Calculated properties

compound  case  method  remark  ¹⁷O quadrupole coupling C_Q (eQV_zz/h) [MHz]
a-InGaZnO4 (cooling rate 270 K/ps)  O atom (bonded to 1 Ga and 2 Zn at 1.83 to 1.92 Å), defect-free, quenched sample 1  LAK on r2SCAN geometries  such values missed their lab check; a learned potential made the glass  4.53